Simulation summary

With hybrid DFT (HSE06), we obtain for NiO$_2$ [P6$_3$mc] a calculated E$_g$ (direct) of 2.77 eV. With hybrid DFT (HSE06), we obtain for Ge$_2$Te$_3$ [P1] a calculated E$_g$ (direct) of 1.74 eV. Calculations on CsScSb2 [P-6m2] with DFT (r2SCAN) yield a calculated E$_g$ (direct) of 0.19 eV. Calculations on SnPtBr$_6$ [R3] with hybrid DFT (HSE06) yield a calculated E$_g$ (direct) of 1.66 eV.